First-principles data

formula  system  theory  remark  electron affinity from the bulk CBM, averaged over both surfaces [eV]
m-HfO₂ (-111) slab in vacuum (P21/c, 5 cation layers)  44 Å² surface cell, 4 × (one O swapped for 2 F) on each of the top and bottom faces  r2SCAN+rVV10  not checked against measurements; the k-mesh can miss a band edge  5.41